First-principles data

gas-phase dissociative ionization e⁻ + S(NEtMe)2 → S(NEtMe)⁺ + NEtMe + 2 e⁻ by r²SCAN-D4//ωB97X-D3(BJ) (remark: not checked against measurements) -> thermochemical threshold at 0 K 9.36 eV
H-terminated Ge(110) (one H per surface Ge atom), etch step (*Ge)(*GeH)GeI2 + HI(g) → (*Ge)GeI3 + *GeH2 (HI breaking the Ge-Ge chain bond; once the site has reacted with 1 HI), simulation box with 1.36 nm² in-plane area by r²SCAN+rVV10 (remark: other bonds change too; the saddle covers only a later part of the step) -> ZPE(TS) − ZPE(adsorbed reactant) -0.08 eV, zero-point energy correction to the TS energy with respect to the isolated reactants -0.05 eV
single Bi adatom on bare C54-TiSi2(001), with any surface reaction taken into account by RPBE (remark: the same calculation in r2SCAN+rVV10 missed its lab check; it reacts with the surface, and a lower structure may well be missing; the thin slab distorts; the surface is metastable, as it has a lower form) -> energy released on adsorbing a free atom from vacuum (positive if exothermic) 3.00 eV
amorphous In-Ga-Zn oxide (In:Ga:Zn = 1:1:4), O atom (bonded to 1 In and 3 Zn; 2.94 Å from the defect) at an O vacancy (charge 0; the missing O was bonded to 1 Ga and 2 Zn; nearest metals Ga at 1.5 Å, Zn at 1.7 Å, Zn at 2.2 Å, Zn at 3.1 Å and Zn at 3.2 Å) by DFT (r2SCAN) (remark: such values missed their lab check; a learned potential made the glass) -> ¹⁷O quadrupole coupling constant (C_Q) -1.94 MHz, electric field gradient asymmetry parameter 0.67
clean iridium (111) surface, ordered monolayer of the alkyne C8H6 (R-C≡CH → RCC* + ½ H2, R = phenyl), Γ = 3.93 molecules nm⁻², 2/cell by optB88-vdW on rev-vdW-DF2 geometries (remark: not checked against measurements; a thicker slab probably binds a little more strongly) -> reaction energy per molecule relative to the uncoated surface and gas-phase molecules (negative = favorable) -2.01 eV
adsorbed SiH$_{3}$SiH$_{2}$ on Si-terminated Mo$_{3}$Si(110) carrying 14.8 pre-adsorbed F per nm², slab area 1.35 × 10⁻¹⁴ cm² per cell by RPBE//rev-vdW-DF2 (remark: the same calculation in rev-vdW-DF2 missed its lab check on clean surfaces; the surface itself rearranges; the layer rearranges into a higher form than its reference, and a lower one may exist; the layer has a lower arrangement that the search missed; may include a further rebuilding of the surface) -> E$_{f}$ (vs. SiH$_{4}$(g), H$_{2}$(g)) 0.98 eV
amorphous InGaO_x (In/Ga = 2/1), Ga atom (bonded to 4 O at 1.83 to 1.86 Å), pristine, quenched model 7 by DFT (r2SCAN) (remark: such values missed their lab check; a learned potential made the glass) -> C_Q (e²qQ/h) of ⁷¹Ga -20.1 MHz, electric field gradient asymmetry parameter 0.66
InAlP2 in P-4m2, Pb on In's site by G₀W₀@r²SCAN + r²SCAN relaxation energies (remark: spin-orbit coupling matters here, and is left out; not converged with the cell's size; not checked against measurements) -> trap level E$_{t}$ − E$_{v}$ (+/0) 1.54 eV, trap level E$_{t}$ − E$_{v}$ (0/-) 1.96 eV
hydroxylated α-Al2O3(1-102), with 4.1 terminal OH and 4.1 bridging OH per nm², C atom (bonded to 3 H and C; 3.3 Å above the adsorbate-free surface's top heavy atom) of intact adsorbed acetylacetone (enol), coverage 0.82 per nm² by r²SCAN ΔSCF on r²SCAN+rVV10 geometries (remark: not checked against measurements; at best metastable, as a reacted form is lower) -> C 1s binding energy shift relative to C bonded to 3 H and C in gas-phase Hacac (1.50 Å from its heavy neighbor) 0.06 eV, initial-state part of the C 1s shift (relative to C bonded to 3 H and C in gaseous Hacac, 1.50 Å from its heavy neighbour) 0.78 eV, final-state (screening) part of the C 1s shift (relative to C bonded to 3 H and C in gaseous Hacac, 1.50 Å from its heavy neighbour) -0.72 eV
4H-CSi, silicon interstitial (Si$_{\mathrm{i}}$), 4H polytype, charge +1, spin 1/2, about C1 symmetry, nucleus: C with 4 Si at 1.87 to 1.90 Å, 6.64 Å from the atom with the most spin by hybrid DFT (HSE06) (remark: this charge is never the stable one; probably depends on the cell's size; sensitive to the k-mesh) -> site spin magnetisation (Voronoi-cell integration) 0.013 electrons, s-projected spin magnetization within the atom's PAW sphere 0.004 electrons
H interstitial in amorphous In-Si-O (In:Si = 5:1), simulation cell of 155 atoms, sample ID 6 by HISS + transition-state theory with r²SCAN prefactors (remark: a learned potential made the glass; the activation energy is too high, to judge by measurements on In-Ga-Zn oxides) -> diffusion activation energy of the defect (charge state +1, 100–400 °C) 1.63 eV, log10 of the Arrhenius prefactor of the diffusivity in cm²/s for charge +1 between 100 and 400 °C -2.0
*CH$_{2}$CHC → *CHCHC + *H over Pt(111) by rev-vdW-DF2 (remark: this method missed its lab check) -> forward activation barrier from the adsorbed reactant 1.07 eV
clean β-Ga$_{2}$O$_{3}$ (010) surface, ordered monolayer of the phosphonic acid C6H7O3P (R-PO(OH)2 → RPO3H* + H*, R = phenyl, H* on a surface anion), Γ = 4.37 molecules nm⁻², 3/cell by BEEF-vdW on rev-vdW-DF2 geometries (remark: not checked against measurements; the uncoated surface has a lower, rebuilt form; protons moved, so the layer isn't quite the equation's product) -> reaction energy per molecule relative to the uncoated surface and gas-phase molecules (negative = favorable) -2.77 eV
Mo-substitutional Pb in freestanding ML 2H-MoS$_{2}$ by rev-vdW-DF2 (remark: such values missed their lab check) -> trap level E$_{t}$ − E$_{v}$ (-/2-) 1.82 eV, trap depth E$_{c}$ − E$_{t}$ (-/2-) -0.09 eV, vacuum-referenced (-1/-2) charge transition level -4.34 eV
surface reaction SiH$_{2}$I$_{2}$_ad → SiH$_{2}$I_ad + I_ad on Si-terminated NbSi$_{2}$(10$\bar{1}$2) in the presence of 16.3 coadsorbed F per nm², slab area 1.53 × 10⁻¹⁴ cm² per cell by RPBE//rev-vdW-DF2 (remark: the surface itself rearranges; it may split as it lands; the layer has a lower arrangement that the search missed; the layer rearranges into a higher form than its reference, and a lower one may exist; may include a further rebuilding of the surface; only an estimate, as no saddle converged; the reactant is unbound in this method, so this means little) -> forward activation barrier from the adsorbed reactant 2.86 eV
amorphous mixed oxide of indium, gallium and zinc in the atomic proportions 1:1:2, O atom (bonded to 1 In, 2 Ga and 1 Zn; 3.49 Å from the defect) at interstitial H (charge -1; as H on metal; nearest metals Ga at 1.7 Å, Zn at 1.8 Å, Zn at 2.3 Å, Ga at 2.4 Å and Ga at 3.5 Å) by LAK on r²SCAN geometries (remark: such values missed their lab check; a learned potential made the glass; usually not the lowest form at this charge; the sign means little, as η is near 1) -> ¹⁷O quadrupole coupling constant (C_Q) -1.94 MHz
bare 2×2-reconstructed Si(111) containing adatoms and rest atoms, following fluorine adsorption to 2.6 × 10¹⁴ cm⁻², reaction 1/2 F2(g) → F(surface), periodic surface cell, 1.53 nm² in area by HSE06//r²SCAN+rVV10 (remark: r2SCAN+rVV10 missed its lab check on metals; a rebuilt layer, which a real surface needn't reach) -> integral reaction energy at this coverage, averaged from zero coverage -4.91 eV, mean energy of reaction for raising the coverage from 1.3 per nm² to this value -5.05 eV
amorphous mixed oxide of indium, gallium and zinc in the atomic proportions 5:1:3, O atom (bonded to 1 In, 1 Ga and 1 Zn; 2.70 Å from the defect) at an O vacancy holding one H (charge -1; as H on metal; the missing O was bonded to 4 In; nearest metals In at 1.7 Å, In at 1.8 Å, In at 2.2 Å, In at 2.4 Å and Zn at 3.2 Å) by DFT (r2SCAN) (remark: such values missed their lab check; a learned potential made the glass; it may ionize in a larger cell; metals trap two of the electrons, and in HSE06 such forms are almost never as stable as charge +1) -> ¹⁷O quadrupole coupling constant (C_Q) 4.64 MHz, electric field gradient asymmetry parameter 0.32
HO$_{2}$⁻-mediated cleavage of the Si-N bond of the silicon nitride cluster model Si(NH$_{2}$)F$_{2}$-N(SiH$_{3}$)$_{2}$ in water, the O-O bond of HO$_{2}$⁻ staying intact, 3 extra explicit H2O, [etchant] = 1 M, associative alternative to the lowest pathway found by LC-ωPBE-D3(BJ)/SMD//B3LYP-D4 (remark: this method missed its lab check; rough, as a constrained structure stands in for a saddle; ωB97M-V's Si-N barriers are far below those from measured etch rates) -> effective activation Gibbs energy at 25 °C (maximum rise above the lowest preceding minimum, reactants included) 49.8 kJ/mol
amorphous mixed oxide of indium, gallium and zinc in the atomic proportions 1:2:1, O atom (bonded to 1 In, 2 Ga and 1 Zn; 2.67 Å from the defect) at interstitial H (charge -1; as H on metal; nearest metals Ga at 1.6 Å, Zn at 2.1 Å, In at 2.8 Å, Zn at 3.0 Å and Zn at 3.2 Å) by LAK on r²SCAN geometries (remark: such values missed their lab check; a learned potential made the glass; usually not the lowest form at this charge) -> ¹⁷O quadrupole coupling constant (C_Q) 2.95 MHz
amorphous mixed oxide of indium, gallium and zinc in the atomic proportions 1:4:1, O atom (bonded to 1 In and 3 Ga; 3.03 Å from the defect) at an O vacancy holding one H (charge +1; as H on metal; the missing O was bonded to 1 In and 2 Ga; nearest metals Ga at 2.1 Å, In at 2.5 Å, Ga at 2.6 Å, Ga at 3.2 Å and Ga at 3.4 Å) by DFT (r2SCAN) (remark: such values missed their lab check; a learned potential made the glass) -> ¹⁷O quadrupole coupling constant (C_Q) 2.53 MHz, electric field gradient asymmetry parameter 0.44
cubic SZn, sulfur-on-zinc antisite defect (S$_{\mathrm{Zn}}$), charge 0, atom: Zn with 4 S at 2.25 to 2.37 Å, 4.5 Å from the defect by HSE06 ΔSCF on r²SCAN geometries (remark: such values missed their lab check, which had only other elements) -> Zn 2p core-level shift (CLS) referenced to the ideal bulk crystal -0.32 eV
AlEt3 adsorbed on hydroxylated monoclinic HfO2(001), with 7.6 bridging OH per nm², coverage 0.95 × 10¹⁴ cm⁻², molecular state by r²SCAN+rVV10 -> shortest adsorbate–surface Al–O distance 1.88 Å, largest Al-C bond length change upon adsorption 0.050 Å
amorphous GaZnO_x (Ga/Zn = 5/1), O atom (bonded to 3 Ga; 3.81 Å from the defect) at interstitial H (charge -1; as a hydroxyl; nearest metals Ga at 2.4 Å, Ga at 2.5 Å, Ga at 2.9 Å, Ga at 3.0 Å and Ga at 3.2 Å) by DFT (r2SCAN) (remark: such values missed their lab check; a learned potential made the glass; metals trap two of the electrons; includes a lasting rearrangement of the glass) -> ¹⁷O quadrupole coupling constant (C_Q) 4.92 MHz, electric field gradient asymmetry parameter 0.86